First-principles data

When a Zn atom (bonded to 4 O; 3.75 Å from the defect) at an O vacancy with one H 4.2 Å away (charge -1; as H on metal; the missing O was bonded to 1 Ga and 3 Zn; the metals nearest to the vacant site are Zn at 1.4 Å, Zn at 1.4 Å, Zn at 1.6 Å, Zn at 3.4 Å and Zn at 3.4 Å) in a-InGaZnO (In:Ga:Zn = 1:3:6) is calculated with HSE06 on r²SCAN geometries (remark: such values missed their lab check; a learned potential made the glass; metals trap two of the electrons, and in HSE06 such forms are almost never as stable as charge +1), the C_Q(⁶⁷Zn) is 21.7 MHz.

When (CH3)3CNH2 on Ru(0001) + 1.9 chd/nm² precoverage (1.59 nm² cell, chd: 1,3-cyclohexadiene) is calculated with r²SCAN+rVV10//rev-vdW-DF2 (remark: the same calculation in rev-vdW-DF2 missed its lab check on clean surfaces), the adsorption energy E_ads (negative = bound) is -1.23 eV.

When CH3CCH adsorbed on Al/Cu-terminated η2-CuAl(001) (axes b < c < a) is calculated with detailed balance with unit sticking on rev-vdW-DF2 (remark: this method missed its lab check on binding energies), the log10(kd/s⁻¹) for desorption at 200 °C is -3.0, the log10(kd/s⁻¹) for desorption at 300 °C is 0.5 and the log10(kd/s⁻¹) for desorption at 400 °C is 2.9.

We ran ωB97M-V/SMD//B3LYP-D4 with no outer waters on [Ag(C2H3O2)2]- in aqueous media (linear, singlet, ligand bound by 2 carboxyl O; ligand, in any protonation state: acetate) and found that its Ag–O(carboxyl) Wiberg bond index is 0.23.

When an O atom (bonded to 2 In, 1 Ga and 1 Zn; 3.07 Å from the defect) at an O vacancy (charge +2; the missing O was bonded to 1 In and 2 Ga; nearest metals Ga at 2.0 Å, In at 2.1 Å, In at 2.8 Å, Ga at 3.0 Å and Ga at 3.1 Å) in a-InGaZnO4 (cooling rate 270 K/ps) is calculated with LAK on r²SCAN geometries (remark: such values missed their lab check; a learned potential made the glass), the ¹⁷O quadrupole coupling constant (C_Q) is 3.71 MHz.

We ran HSE on Si_Al point defect close to the interface of amorphous Al2O3 on amorphous SiO2 (d = 1.7 Å from interface 2 into a-Al2O3, local coordination 4 × O) (remark: one site in one model; a metastable level; includes a wider rearrangement of the stack; not converged with the cell's size; an unsure charge correction; this method missed its lab check; includes rebonding) and found that its E − EV of amorphous Al2O3 for the vertical 0 → -1 transition is 5.72 eV, its Franck-Condon shift in the final state of the 0 → -1 charge transition is 2.11 eV, its E − EV of amorphous Al2O3 for the vertical -1 → 0 transition is 0.75 eV, its Franck-Condon shift in the final state of the -1 → 0 charge transition is 2.86 eV and its 1D configuration coordinate offset ΔQ, charge states 0/-1 is 18.7 amu^½ Å.

When Si-N cleavage by F⁻(aq) + NH4⁺(aq) in Si(NH2)(OH)2-NH2 (SiN cluster model) (3 additional explicit water molecules, 1 M preassociated etchant, associative pathway) is calculated with DLPNO-CCSD(T)/CBS//B3LYP-D4 plus ωB97M-V/SMD solvation (remark: this method missed its lab check; ωB97M-V's Si-N barriers are far below those from measured etch rates), the Gibbs energy of activation at 25 °C taken as the largest increase from the reactants or any preceding minimum is 46.1 kJ/mol and the base-10 logarithm of the per-bond Eyring rate in s⁻¹ at 25 °C and a pre-associated etchant concentration of 1 mol L⁻¹ is 4.7.

When a Si atom (bonded to 4 C) of intact adsorbed SiMe4 on clean (001) face of HfO2 in the monoclinic phase (coverage = 0.95/nm2) is calculated with HSE06 ΔSCF on r²SCAN+rVV10 geometries (remark: its lab check passed, but had no case like this; the surface is metastable, as it has a lower form), the Si 2p3/2 BE (vs. E_vac of the adsorbate-free surface, one-point calibration to experiment) is 105.76 eV.

We ran rev-vdW-DF2 on r²SCAN+rVV10 geometries on the reaction Zn-O + NH3 → Zn-NH2 + H-O of one molecule with one Zn-O bond in amorphous-phase ZnSnO3 (one scissile bond of 2.01 Å picked for a low-energy TS, attacked Zn centre bearing 4 O, departing O bearing 2 Sn and 1 Zn at 98° and 132° to the scissile bond) (remark: barely checked against measurements; a learned potential made the glass; other bonds change too; probably about 0.2 eV too low, to judge by coupled cluster on molecules; the search is unsure in glasses with a metal; a higher saddle may lie on the way) and found that its E_act with respect to the molecule's most favorable state next to the bond is 0.55 eV.

When a CuInP2S6-type monolayer of CuInP2Se6 (at +2% biaxial strain, relaxed from a polar start, dipole pointing up) is calculated with r²SCAN+rVV10 (remark: this method missed its lab check), the mobile-cation height above the midplane is 1.309 Å.

When adsorbed Zn(C2H5)F on Pt(111) is calculated with detailed balance with unit sticking on r²SCAN+rVV10//rev-vdW-DF2 (remark: the same calculation in rev-vdW-DF2 missed its lab check on binding energies), the log10(kd/s⁻¹) for desorption at 200 °C is -0.3, the log10(kd/s⁻¹) for desorption at 300 °C is 2.5 and the log10(kd/s⁻¹) for desorption at 400 °C is 4.5.

We ran r²SCAN+rVV10 on one Kr atom in F-doped silicon oxide (SiOF) with 7 at.% F (amorphous Si36F8O68 model) (at one cell's bottleneck, in a ring of 10 Si and 10 O atoms, centred 1.65 Å from the nearest atom of the undisturbed glass, closest contact Kr to F 2.71 Å) (remark: not checked against measurements; the glass is a bond-switching model) and found that its permeation energy barrier ΔE_perm (top of the easiest pathway through the glass, with the free gas as zero) is 1.34 eV, its diffusion activation energy ED (maximum along the most favourable pathway through the glass, measured from the most stable site) is 1.62 eV and its ΔE_ZPE for the barrier to permeation is 0.02 eV.

We ran r²SCAN on an O atom (bonded to 1 Ga and 3 Zn; 3.39 Å from the defect) at interstitial H (charge -1; as a hydroxyl; nearest metals Ga at 2.3 Å, Zn at 2.6 Å, Zn at 2.7 Å, Ga at 2.7 Å and Ga at 3.4 Å) in amorphous Ga-Zn-O with Ga:Zn = 1:5 (remark: such values missed their lab check; a learned potential made the glass; metals trap two of the electrons, and in HSE06 such forms are almost never as stable as charge +1) and found that its ¹⁷O quadrupole coupling constant (C_Q) is 1.86 MHz and its η (EFG) is 0.70.

When (Y, W) co-doped rutile TiO2 with 2 Y and 1 W on Ti sites in 16 formula units (space group P1, lowest-energy configuration sampled, fully relaxed at zero pressure, a ≤ b in the parent rutile frame) is calculated with LDA (remark: not checked against measurements; the rutile cell can't hold a distortion that may lower it), the unit cell parameter a is 4.583 Å, the cell parameter along the b axis is 4.613 Å, the c is 3.007 Å, the V_cell/Z is 31.78 Å³ and the largest absolute difference between a cell angle and 90° is 0.8 degrees.

When Al(111) with adsorbed MoCl5 and no other surface species or termination layer (molecular adsorbate, areal density 0.91 nm⁻²) is calculated with r²SCAN+rVV10, the work function change upon adsorption is 1.31 eV and the absolute Hirshfeld spin moment of the adsorbate is 2.85 μ_B.

When an O atom (neighbours Ga at 1.80 Å (which has 4 O), Ga at 1.83 Å (4 O), Ga at 2.00 Å (5 O)) in amorphous In-Ga-O with In:Ga = 1:5 (quenched sample no. 7, free of defects, convolved with a 1 eV broadening function, energies calibrated on the observed peak of ZnO) is calculated with r²SCAN with a full core hole (remark: not checked against measurements; a learned potential made the glass), the O K-edge XAS peak cross-section (1st of 3 peaks) is 1.03 Mb, the cross section at the 2nd of 3 maxima in the O K-edge NEXAFS is 0.85 Mb and the σ_abs at the 3rd of 3 O K-edge peaks is 0.41 Mb.

When interstitial Pd in zinc-blende CdTe (F-43m) (with the pure elements as reservoirs) is calculated with HSE (remark: a lower state may be missing; a hybrid suits this metal reservoir poorly; not checked against measurements), the energy of defect formation with the Fermi level at the gap centre is 0.37 eV, the preferred defect charge q with the electron chemical potential at mid-gap is 0.00 e, the formation energy at the VBM for charge state +1 is 0.13 eV and the formation energy at the VBM for charge state 0 is 0.37 eV.

We ran r²SCAN on migration of the W interstitial in TiSi2 (Cmcm) (setting with a shortest and b longest) (remark: not checked against measurements) and found that its Em along [100] is 2.16 eV, its migration energy in the (010) plane is 2.25 eV, its upper bound on the migration barrier for three-dimensional diffusion is 3.46 eV and its highest saddle-point energy along the W diffusion path relative to bulk W is 6.51 eV.

When Sc on Si's site in 3C-SiC (F-43m) (in its lowest form at each charge) is calculated with HSE (remark: the spin is unsure; not checked against measurements), the transition level ε(0/+) measured from the VBM is 0.05 eV, the pressure coefficient of the (+1/0) transition level relative to the valence band maximum is 1 meV/GPa and the linear pressure coefficient of E_CBM − ε(+1/0) is -4 meV/GPa.

We ran r²SCAN on a Ga atom (bonded to 4 O; 2.77 Å from the defect) at an O vacancy holding two H (charge +2; as one H on metal and a hydroxyl; the missing O was bonded to 2 In and 1 Ga; nearest metals In at 2.0 Å, In at 2.1 Å, Ga at 2.8 Å, Ga at 3.0 Å and Ga at 3.4 Å) in a-InGaZnO (In:Ga:Zn = 3:2:1) (remark: not checked against measurements; a learned potential made the glass; without the cell's charged background, about 0.2 eV higher per unit of positive charge; with the core hole its sign may differ) and found that its ΔEB(Ga 1s, initial state) with respect to the pristine-film Ga average is 0.12 eV and its Ga 1s binding energy shift without final-state effects, relative to the same atom in the absence of the defect is 0.17 eV.

We ran GGA-PBEsol on Pd_Ta at the 1/2⟨111⟩ screw dislocation in Ta (Im-3m) (b = 1/2⟨111⟩, line direction ⟨111⟩, defect spacing of 8.5 Å along the line) and found that its dNN(Pd) at the dislocation core is 2.80 Å, its Loewdin partial charge of the palladium atom at the dislocation core is 0.39 e, its distance of the lowest-energy site from the dislocation core centre is 5.8 Å and its ΔV/V (Voronoi) of its most favorable site in the clean core is -0.3 %.

We ran r²SCAN on a Si vacancy near the HfSiO4/Si(001) interface (0.4 Å into the Si from interface 1, the upper (001) face of Si against HfSiO4, at a site bonded to 2 O + 2 Si) (remark: one site in one model; shallow levels aren't counted; includes a wider rearrangement of the stack) and found that its charge state stable for all Fermi levels in the Si band gap is 0.00 e.

We ran r²SCAN on an O atom (bonded to 1 In, 1 Ga and 1 Zn; 2.93 Å from the defect) at an O vacancy with one H 4.4 Å away (charge -1; as H on metal; the missing O was bonded to 3 In; the metals nearest to the vacant site are In at 1.5 Å, In at 2.2 Å, Ga at 2.5 Å, In at 2.7 Å and In at 3.5 Å) in a-InGaZnO (In:Ga:Zn = 3:1:2) (remark: not checked against measurements; a learned potential made the glass; it may ionize in a larger cell; metals trap two of the electrons, and in HSE06 such forms are almost never as stable as charge +1; includes a lasting rearrangement of the glass; without the cell's charged background, about 0.2 eV higher per unit of positive charge; with the core hole its sign may differ) and found that its ΔEB(O 1s, initial state) with respect to the pristine-film O average is -0.14 eV and its O 1s binding energy shift without final-state effects, relative to the same atom in the absence of the defect is 0.20 eV.

We ran ωB97M-V//r²SCAN+rVV10 on the reaction O-H* + O-SiHMe2* → (O)2SiMe2* + H2 (later ligand exchange; following O-H* + SiH2Me2 → O-SiHMe2* + H2; the grafted Si is bonded to one O of the surface) on amorphous SiO2 with 4.1 OH per nm² (1.45 nm² cell) (remark: not checked against measurements; one patch of a glass that a learned potential made) and found that its reaction energy including product desorption is -0.60 eV, its surface reaction energy excluding product desorption is -0.67 eV and its product desorption energy is 0.06 eV.

When a surface Ta atom (bonded to 5 N, and to N of the adsorbate; 0.6 Å below the adsorbate-free surface's top heavy atom; one of 2 alike) beside intact adsorbed SiH2(NHtBu)2 on bare cubic TaN(100), distorted (coverage 0.65 per nm²) is calculated with r²SCAN+rVV10 (remark: the thin slab distorts; the surface is metastable, as it has a lower form), the d_min(Ta–N) is 2.16 Å, the longest Ta–N bond length is 2.43 Å and the surface–adsorbate Ta–N bond length is 2.44 Å.

When interstitial fluorine at the prism-plane ⟨a⟩-type edge dislocation in Zr (P6_3/mmc) (Burgers vector b = 1/3⟨11-20⟩, dislocation line ∥ [0001], glide plane (1-100), defect spacing along the line 10.2 Å) is calculated with r²SCAN on PBEsol geometries (remark: this method missed its lab check in other metals), the defect–dislocation interaction energy, with attraction counted as positive is 0.15 eV.

When an ordered monolayer of the thiol C4H10S (R-SH → RS* + H*, R = butyl, H* on a surface anion) on clean rutile GeO2(110) slab (coverage 4.2 molecules nm⁻², 3 per surface cell) is calculated with BEEF-vdW on rev-vdW-DF2 geometries (remark: this kind of calculation missed its lab check; sensitive to the slab's thickness; such changes were mostly too negative; not every molecule is bonded to the surface; protons moved, so the layer isn't quite the equation's product), the vacuum level shift ΔE_vac on coating, excluding band bending is -1.58 eV.

We ran RPBE//rev-vdW-DF2 on the surface step CH3N(CH2)CH2* → CH3NCH2* + CH2* on aluminum/copper-terminated θ-CuAl2(101) (remark: not checked against measurements) and found that its reaction energy with each species adsorbed separately is -0.23 eV.

We ran GGA-PBEsol on migration of the Cr interstitial in CaF2 (Fm-3m) (path: the lowest for long-range travel, charge +3) (remark: the supercell may bias an open shell's anisotropy; not checked against measurements) and found that its lowest slope of migration energy vs. tensile biaxial strain in the (001) plane among hop orientations is -77 meV/%, its strain derivative of the migration barrier for biaxial strain in the (001) plane (tensile positive), maximum over orientations is 2 meV/%, its minimum strain derivative of the migration barrier over orientations, uniaxial stress along [110] (tensile strain positive) is -90 meV/% and its upper limit over orientations of the slope of hopping barrier versus tensile strain, uniaxial loading along [110] is 55 meV/%.

When Nb on Al's site in ScAl (Pm-3m) (rich limits set by the pure elements or spontaneous vacancies, ignoring other compounds) is calculated with RPBE on r²SCAN geometries (remark: not checked against measurements), the defect formation energy of dissolved Nb, Sc-rich chemical potentials, bulk Nb reference is -0.63 eV and the defect formation energy of dissolved Nb, Al-rich chemical potentials, bulk Nb reference is 0.24 eV.

We ran PBE0-D3(BJ)//ωB97X-D3(BJ) on an intermediate of the gas-phase ligand exchange MoOF4 + Al(N(CH3)2)3 → MoO(N(CH3)2)F3 + Al(N(CH3)2)2F (S = 0, new bonds formed and old bonds not yet broken) (remark: not checked against measurements) and found that its enthalpy change from the free reactants at 298 K is -169.5 kJ/mol.

We ran LAK on r²SCAN geometries on a Ga atom (bonded to 4 O; 3.65 Å from the defect) at an O vacancy (charge 0; the missing O was bonded to 2 Ga and 2 Zn; nearest metals Zn at 2.1 Å, Ga at 2.2 Å, Ga at 2.2 Å, Zn at 2.3 Å and Ga at 3.5 Å) in amorphous Ga-Zn-O with Ga:Zn = 2:1 (remark: such values missed their lab check; a learned potential made the glass) and found that its ⁷¹Ga NMR quadrupolar coupling parameter C_Q is -12.6 MHz.